DFT results

crystal; symmetry; system; theory; result
orthorhombic Al4PtIrBa2; #38; Ir-193 Mossbauer data; r²SCAN; "quadrupole splitting (Ir) 4.14 mm/s; field gradient Vzz (Ir) 26.8 ×10²¹ V/m²; field gradient's asymmetry (Ir) 0.07"
monoclinic AuCa3Sb; #11; Au-197 Mossbauer data; r²SCAN+rVV10; "quadrupole splitting (Au) -1.95 mm/s; field gradient Vzz (Au) -16.8 ×10²¹ V/m²; field gradient's asymmetry (Au) 0.75"
Cs2AuIF8; Immm; 197Au Mössbauer spectrum; r²SCAN; "quadrupole splitting (Au) -1.86 mm/s; field gradient Vzz (Au) -17.4 ×10²¹ V/m²; field gradient's asymmetry (Au) 0.25"
AuSb2H4F16; P-1; 197Au Mössbauer spectrum; r²SCAN+rVV10; "quadrupole splitting (Au) -2.56 mm/s; field gradient Vzz (Au) -24.0 ×10²¹ V/m²; field gradient's asymmetry (Au) 0.17"
Ta14WIr; Cmmm; 193Ir Mössbauer spectrum; r²SCAN; "quadrupole splitting (Ir) 0.74 mm/s; field gradient Vzz (Ir) 4.24 ×10²¹ V/m²; field gradient's asymmetry (Ir) 0.93"
Ti3TaIr2; P4/mmm; 193Ir Mössbauer spectrum; r²SCAN; "quadrupole splitting (Ir) -2.92 mm/s; field gradient Vzz (Ir) -18.9 ×10²¹ V/m²; field gradient's asymmetry (Ir) 0.00"
Mo6Ni3IrN2; P21; 193Ir Mössbauer spectrum; r²SCAN; "quadrupole splitting (Ir) 0.24 mm/s; field gradient Vzz (Ir) 1.47 ×10²¹ V/m²; field gradient's asymmetry (Ir) 0.68"
orthorhombic GaIr2LaCa; #44; Ir-193 Mossbauer data; r²SCAN; "quadrupole splitting (Ir) -6.30 mm/s; field gradient Vzz (Ir) -38.2 ×10²¹ V/m²; field gradient's asymmetry (Ir) 0.66"
tetragonal GaIr2Y5; #140; Ir-193 Mossbauer data; r²SCAN; "quadrupole splitting (Ir) -2.74 mm/s; field gradient Vzz (Ir) -17.7 ×10²¹ V/m²; field gradient's asymmetry (Ir) 0.16"
monoclinic AuCuS4; #11; Au-197 Mossbauer data; r²SCAN; "quadrupole splitting (Au) 2.66 mm/s; field gradient Vzz (Au) 25.0 ×10²¹ V/m²; field gradient's asymmetry (Au) 0.18"
tetragonal IrNi2MgB; #123; Ir-193 Mossbauer data; r²SCAN; "quadrupole splitting (Ir) -4.15 mm/s; field gradient Vzz (Ir) -26.9 ×10²¹ V/m²; field gradient's asymmetry (Ir) 0.00"
monoclinic AuF; #11; Au-197 Mossbauer data; r²SCAN+rVV10; "quadrupole splitting (Au) 0.41 mm/s; field gradient Vzz (Au) 3.89 ×10²¹ V/m²; field gradient's asymmetry (Au) 0.11"
orthorhombic Ga3AuBa2; #69; Au-197 Mossbauer data; r²SCAN; "quadrupole splitting (Au) 5.03 mm/s; field gradient Vzz (Au) 47.4 ×10²¹ V/m²; field gradient's asymmetry (Au) 0.05"
rhombohedral IrAc2Te; #166; Ir-193 Mossbauer data; r²SCAN+rVV10; "quadrupole splitting (Ir) -1.45 mm/s; field gradient Vzz (Ir) -9.37 ×10²¹ V/m²; field gradient's asymmetry (Ir) 0.00"
orthorhombic Pd2IrY3; #65; Ir-193 Mossbauer data; r²SCAN; "quadrupole splitting (Ir) 0.25 mm/s; field gradient Vzz (Ir) 1.63 ×10²¹ V/m²; field gradient's asymmetry (Ir) 0.15"
tetragonal Cu4IrZr5; #123; Ir-193 Mossbauer data; r²SCAN; "quadrupole splitting (Ir) -1.85 mm/s; field gradient Vzz (Ir) -12.0 ×10²¹ V/m²; field gradient's asymmetry (Ir) 0.00"
cubic InAu6Ca; #200; Au-197 Mossbauer data; r²SCAN; "quadrupole splitting (Au) -2.93 mm/s; field gradient Vzz (Au) -26.8 ×10²¹ V/m²; field gradient's asymmetry (Au) 0.44"
orthorhombic Ga2CuIr; #67; Ir-193 Mossbauer data; r²SCAN; "quadrupole splitting (Ir) -1.19 mm/s; field gradient Vzz (Ir) -7.69 ×10²¹ V/m²; field gradient's asymmetry (Ir) 0.06"
monoclinic Au2BaGeSe2S2; #5; Au-197 Mossbauer data; r²SCAN+rVV10; "quadrupole splitting (Au) -4.52 mm/s; field gradient Vzz (Au) -42.6 ×10²¹ V/m²; field gradient's asymmetry (Au) 0.06"
hexagonal GaAu2Y; #194; Au-197 Mossbauer data; r²SCAN; "quadrupole splitting (Au) -0.24 mm/s; field gradient Vzz (Au) -2.25 ×10²¹ V/m²; field gradient's asymmetry (Au) 0.00"
orthorhombic Ir2NbTi3; #65; Ir-193 Mossbauer data; r²SCAN; "quadrupole splitting (Ir) 2.15 mm/s; field gradient Vzz (Ir) 14.0 ×10²¹ V/m²; field gradient's asymmetry (Ir) 0.06"
orthorhombic GaIrRuY2; #44; Ir-193 Mossbauer data; r²SCAN; "quadrupole splitting (Ir) -6.10 mm/s; field gradient Vzz (Ir) -37.9 ×10²¹ V/m²; field gradient's asymmetry (Ir) 0.51"
monoclinic SnIrSr; #12; Ir-193 Mossbauer data; r²SCAN; "quadrupole splitting (Ir) 4.09 mm/s; field gradient Vzz (Ir) 26.3 ×10²¹ V/m²; field gradient's asymmetry (Ir) 0.24"
Ba2AuIn5; Cmcm; 197Au Mössbauer spectrum; r²SCAN; "quadrupole splitting (Au) 3.87 mm/s; field gradient Vzz (Au) 36.3 ×10²¹ V/m²; field gradient's asymmetry (Au) 0.16"